Si substituting for N in free-standing single-layer h-BN was studied in r2SCAN+rVV10 + spin-orbit coupling (remark: the conduction band edge is a weakly bound state; such values missed their lab check), where its (0/+1) defect level below the bottom of the conduction band equals 5.44 eV and its (-1/0) defect level below the bottom of the conduction band equals 2.51 eV.
A N-for-O substitution (N_O) in monoclinic hafnium oxide (space group P21/c) (O sublattice position coordinated by 4 Hf atoms, mean separation 2.20 Å, total spin magnetization 1 μB (charge state 0), 0 μB (charge state -1), metastable state of the 0 defect) was studied in DD-r2SCAN (remark: one charge is never the lowest (negative U); such values missed their lab check), where its E_rel (q = 0, from the q = -1 geometry) equals 1.19 eV, its mean number of phonons emitted (Huang–Rhys factor) on relaxing in charge state 0 from the charge -1 geometry equals 37, its effective phonon frequency ħΩ for charge state 0 in the 0/-1 configuration coordinate diagram equals 27 meV, its E_rel (q = -1, from the q = 0 geometry) equals 1.35 eV, its mean number of phonons emitted (Huang–Rhys factor) on relaxing in charge state -1 from the charge 0 geometry equals 37 and its effective phonon frequency ħΩ for charge state -1 in the 0/-1 configuration coordinate diagram equals 32 meV.
the reaction 7/6 [Al(N(CH3)2)3]2(g) + TiBr4(g) → TiAl(s) + 4/3 AlBr3(g) + 7/2 HN(CH3)2(g) + 7/2 CH3NCH2(g) was studied in RPBE//rev-vdW-DF2 (remark: this method missed its lab check, putting depositions too far uphill), where its E_elec(products) − E_elec(reactants) equals 5.29 eV, its reaction free energy at 200 °C with each gas at 1 bar equals -0.17 eV, its reaction free energy at 300 °C with each gas at 1 bar equals -1.21 eV and its reaction free energy at 400 °C with each gas at 1 bar equals -2.25 eV.
1L α-In2Se3 (at +2% biaxial strain, in a form that is polar, but stacked as AbBaC, on the polar form's lattice) was studied in LDA (remark: not checked against measurements), where its relative energy with respect to the polar structure equals 7.42 meV per 5-atom cell.
Within transition-state theory on rev-vdW-DF2//r2SCAN+rVV10, the reaction [C4H9S]* + Ru(PhEt)(Et-chd) → [C4H9S]Ru(PhEt)* + Et-chd (Ru(PhEt)(Et-chd) = (1-ethyl-1,4-cyclohexadiene)(ethylbenzene)ruthenium) at a full inhibitor layer of butanethiol (bound by BuSH → C4H9S* + ½ H2; 5.6 per nm²) on bare TiN(100) (1.78 nm² cell, gas at 10 Pa) (remark: not checked against measurements; from a constrained structure, not a true saddle; its electronic state is in doubt; the final products' energy is unknown; the reference layer relaxed to a lower form; with estimated vibrations) is found to have a common logarithm of the net per-site reaction rate in s⁻¹ at 150 °C, competition from other reactions ignored of -78.5, a common logarithm of the net per-site reaction rate in s⁻¹ at 250 °C, competition from other reactions ignored of -63.7 and a common logarithm of the net per-site reaction rate in s⁻¹ at 350 °C, competition from other reactions ignored of -53.7.
Within PBE0-D3(BJ)//ωB97X-D3(BJ), the formation of CpNiH and CH2CHCH2SiH2SiH3 from CpNi(allyl) and Si2H6 by gas-phase ligand exchange (remark: not checked against measurements) is found to have an enthalpy change from reactants to products at 298 K of 93.0 kJ mol⁻¹.
the isolated neutral Si–As diatomic system (lowest electronic state found, relative to the separated-atom limit) was studied in scalar-relativistic Hartree-Fock (remark: not checked against measurements), where its potential energy of interaction with the atoms 1.1 Å apart equals 52.13 eV, its potential energy of interaction with the atoms 1.2 Å apart equals 35.01 eV, its potential energy of interaction with the atoms 1.3 Å apart equals 23.01 eV, its potential energy of interaction with the atoms 1.4 Å apart equals 14.56 eV, its potential energy of interaction with the atoms 1.5 Å apart equals 8.710 eV and its potential energy of interaction with the atoms 1.6 Å apart equals 4.780 eV.
PPd3 (space group Pnma) (structure optimized with r2SCAN, axes chosen so that b > a > c) was studied in r2SCAN + spin-orbit coupling + Boltzmann transport with a constant mean free path (remark: the same calculation in r2SCAN missed its lab check), where its single-band carrier concentration at 295 K from the absolute value of the mean RH equals 34.7 ×10²² cm⁻³ and its Hall mobility at 295 K divided by the mean free path in nm equals 0.0992 cm² V⁻¹ s⁻¹.